monoclinic ZrO₂ in P2₁/c, monoclinic, Sc–N complex (Sc_Zr–N_O), charge -1, spin 1/2, on the O site with 4 Zr at a mean 2.21 Å, about C1 symmetry, nucleus: Zr with 6 O at 2.09 to 2.25 Å and 1 N at 2.21 Å, 2.21 Å from the atom with the most spin / r²SCAN on HSE06 geometries (remark: this charge is never the stable one) / site spin magnetisation (Voronoi-cell integration): -0.010 electrons
3C-SiC in F-43m, Al on Si's site next to C on Si's site, 3C polytype, charge -1, Cs symmetry, local vibrational mode: the 3rd highest of 4, in a phonon gap / r2SCAN (remark: its lab check passed, but had no case like this) / wave number within the harmonic approximation: 676 cm⁻¹ / vibrational frequency in the harmonic approximation with the defect's C labelled as ¹³C rather than ¹²C: 672 cm⁻¹